Calculated properties

As4 Hf3 Sr1 (space group P6$_{3}$/mmc) was studied in r2SCAN, where its mean Bader basin volume (Sr) equals 19.3 Å³, its mean Bader basin volume (Hf) equals 14.3 Å³ and its mean Bader basin volume (As) equals 28.3 Å³.

Within r2SCAN, Br2 C4 Cs2 N4 Pt1 (space group C2/c) is found to have a distance to the next valence band of 0.00 eV.

Within r2SCAN, In3 Mg2 Rh1 (space group Pmma) is found to have a calculated band gap of 0.00 eV.

black P (space group Cmce) was studied in r2SCAN+rVV10, where its states at the Fermi level equals 0.004 per eV per atom.

Within r2SCAN+rVV10, In1 Mo3 Te3 (space group P6$_{3}$/m) is found to have a mean Bader charge (In) of 0.59 e, a mean Bader charge (Mo) of 0.46 e and a mean Bader charge (Te) of -0.66 e.

Within r2SCAN, Na1 S4 Si1 Y1 (space group P2$_{1}$) is found to have a field gradient Vzz (Si) of -1.11 ×10²¹ V/m² and a field gradient's asymmetry (Si) of 0.57.

Within r2SCAN, Ga5 Sn4 (space group I4/mmm) is found to have an electrons per atom (filled shells, Sn 5p) of 2.2 and a band centre from the Fermi level (filled shells, Sn 5p) of -3.53 eV.

Within r2SCAN+rVV10, Li1 Na3 Pa2 Te6 (space group C2/m) is found to have a largest spin moment within a sphere of 1.06 μB.